Computed values

formula  symmetry  case  method  remark  result
SiC  F4̄3m  substitutional B on the C site at the Si core of the Lomer edge dislocation, Burgers vector 1/2⟨110⟩, line along ⟨110⟩, glide plane (001), core structure: 5/7 ring, one defect per 12.3 Å of line  DFT-r2SCAN  this method missed its lab check in Si; the crystal between the cell's cores is strongly sheared  binding energy to the dislocation (positive if they attract, charge -1) 1.63 eV; binding energy to the dislocation (positive if they attract, charge +1) 2.06 eV; binding energy to the dislocation (positive if they attract, charge 0) 1.95 eV
Si  Fd3̄m  As_i at the core of the undissociated screw dislocation, Burgers vector 1/2⟨110⟩, line along ⟨110⟩, core structure: glide set, reconstructed with a double period, one defect per 15.4 Å of line  HSE06 on r2SCAN geometries  the same calculation in r2SCAN missed its lab check  binding energy to the dislocation (positive if they attract, Fermi level at mid-gap, charge -1 at the core and 0 in the bulk) 3.37 eV; binding energy to the dislocation (positive if they attract, charge -1) 3.60 eV
InP  F4̄3m  nickel on the indium sublattice at the In-core 30° Shockley partial dislocation, Burgers vector 1/6⟨112⟩, line along ⟨110⟩, glide plane (111), core structure: glide set, with its core atoms paired along the line, one defect per 16.7 Å of line  HSE06 on r2SCAN geometries  the same calculation in r2SCAN missed its lab check in Si  binding energy to the dislocation (positive if they attract, Fermi level 0.83 eV above the valence band) 0.80 eV; binding energy to the dislocation (positive if they attract, Fermi level 1.33 eV above the valence band) 0.27 eV